Computed values

orthorhombic Cs3Li2Br5 [Imm2, no. 44]
functional: PET-OMAD-S (machine-learned potential)
bulk modulus: 16 GPa

trigonal MgRh2ZnGa2 [P-3m1, no. 164]
functional: r²SCAN
resistivity at 300 K: 19.5 μΩ cm

cubic CaRuPdIn [F-43m, no. 216]
functional: r²SCAN
formation energy: -0.23 eV/atom

rhombohedral LaBiRuAlO6 [R3, no. 146]
functional: PBEsol+SOC
density of states within about 0.2 eV of the Fermi level: 0.451 states/eV per atom
largest spin moment on one atom: 0.682 μB
largest orbital moment on one atom, in size: 0.077 μB

monoclinic Sr2ZnCd3Al2Si2 [C2, no. 5]
functional: HISS+SOC
volume: 22.3 Å³/atom

cubic BaSr3O4 [Pm-3m, no. 221], -1% biaxial strain in the (001) plane
functional: LDA+SOC
energy relative to the unstrained cell: 2.378 meV/atom
mean in-plane stress, positive in tension: -2.260 GPa

tetragonal K2MgCdAs2 [P-4m2, no. 115]
functional: GGA-PBEsol
remark: doubtful
hole mass (harmonic mean over directions): 0.495 m_e

monoclinic MgCdSi2Sb2As2 [C2, no. 5]
functional: DFT-LDA
formation energy: -0.05 eV/atom

Al2AsSb [R3m]
functional: r²SCAN
remark: without LO-TO splitting
highest zone-center phonon: 369 cm-1

trigonal FeCo4Ni [P3m1, no. 156]
functional: SevenNet-l3i5 (machine-learned potential)
volume: 10.6 Å³/atom

monoclinic Cd2HgSe2Te [Cm, no. 8]
functional: r²SCAN
hole mass (harmonic mean over directions): 0.128 m_e

TiSe [P63/mmc], +0.5% uniaxial strain along [0001]
functional: PET-OMAD-S (machine-learned potential)
lowest optical phonon at the zone centre (negative if imaginary): 175.8 cm⁻¹

trigonal InGa3P3Sb [P3m1, no. 156]
functional: GGA-PBEsol
lowest optical phonon at the zone centre (negative if imaginary): 40.90 cm⁻¹
mean lattice thermal conductivity at 300 K: 19.54 W/(m K)
lattice thermal conductivity across the c axis at 300 K: 22.37 W/(m K)
mean lattice thermal conductivity at 300 K with a single isotope of each element: 19.95 W/(m K)

orthorhombic Y2RuNiZn [Imm2, no. 44], +2% biaxial strain in the (001) plane
functional: r²SCAN
longest distance from Zn to its first shell of neighbours: 2.648 Å
strain normal to the (001) plane: -1.917 %

orthorhombic Zn2CdS2Se [Cmc2_1, no. 36]
functional: r²SCAN
formation energy: -0.90 eV/atom

orthorhombic CoCuPd8 [Cmmm, no. 65]
functional: PET-OMat-S (machine-learned potential)
formation energy: -0.01 eV/atom